rhombohedral Co4Rh [R-3m]
functional: PET-OMat-S (machine-learned potential)
lowest zone-center optical phonon frequency (negative if imaginary): 81.61 cm⁻¹

orthorhombic Mo3WTe8 [Pmm2], -1.6% biaxial strain in the (010) plane
functional: HSE06@PBE
calculated minimum direct band gap: 1.190 eV

CuAu-ordered InGaSb2 [P-4m2]
functional: AM05
mean atomic volume: 32.3 Å3/atom

1T-HfSe2 [P-3m1]
functional: rev-vdW-DF2
mean atomic volume: 25.3 Å3/atom

monoclinic NiCdCl4 [C2/m], -1.2% uniaxial strain along [010]
functional: rVV10
maximum first-shell bond length around chlorine: 2.667 Å
average strain perpendicular to the loading direction: 0.344 %

tetragonal Co4BC [I422]
functional: WC
density of states N(E) averaged over approximately E_F ± 0.2 eV: 1.096 states/eV per atom
spin polarisation in the vicinity of the Fermi level: -50.62 %
largest local magnetic moment (spin contribution): 0.908 μB

rhombohedral TiMg2GeO6 [R3], -0.5% biaxial strain in the (0001) plane
functional: PBE
lattice strain Δd/d_0 of the (0001) planes: 0.312 %

rock-salt HfN [Fm-3m]
functional: optB88-vdW
formation energy: -2.10 eV atom⁻¹
experiment: formation enthalpy -88.24 kcal/mol (cubic)